Calculated properties

With r2SCAN+rVV10, we obtain for the etch step (*N)2(*NH)Si(CH3) + HCl(g) → (*N)2(*NH)SiCl + CH4(g) (HCl replacing CH3) on NH₂/NH-terminated β-Si₃N₄(0001) (6.0 NH₂/nm², 6.0 NH/nm²) (computational cell spanning 1.50 nm² in the surface plane) (remark: the saddle may be that of another motion) a ZPE correction to the transition-state energy relative to the separated reactants of 0.07 eV. With r2SCAN+rVV10, we obtain for the reaction S-S + HCl → S-Cl + H-S of one molecule with one S-S bond in GeS₂ (amorphous) (reacting bond 2.05 Å long, chosen for a low transition-state energy, attacked atom S bonded to 1 S and 1 Ge, leaving atom S bonded to 1 S and 1 Ge, angle 100° to the bond) (remark: a learned potential made the glass; the highest of 2 saddles; rough, as the saddle's unstable mode wasn't resolved; the attacked bond doesn't fully break) a zero-point energy (ZPE) contribution to the transition state energy, referenced to the isolated molecule and the empty glass of 0.07 eV. Calculations on the reaction SiH2(g) → SiH2* (addition to dangling bonds; the Si atom bridges the two sites) at two neighbouring top atoms (bare C and bare C) on otherwise hydrogen-terminated diamond(111) (cell cross-section 0.88 nm² parallel to the surface) with r2SCAN+rVV10 (remark: a structure isn't fully relaxed; its electronic state is in doubt) yield a zero-point energy correction to the transition-state energy relative to the separated reactants of 0.13 eV and a ΔZPE of reaction (separated reactants → product) of 0.20 eV. With r2SCAN+rVV10, we obtain for the reaction Si-Si + HBr → Si-Br + H-Si of one molecule with one Si-Si bond in amorphous SiOₓ with x = 1.75 (modelled as Si40O70) (at one 2.38 Å bond picked as typical, with the attacked Si bonded to 3 O and 1 Si, and the leaving Si to 3 O and 1 Si at angles of 107°, 108° and 118° to the bond) (remark: the glass is a bond-switching model; other bonds change too) a zero-point energy (ZPE) contribution to the transition state energy, referenced to the isolated molecule and the empty glass of 0.02 eV.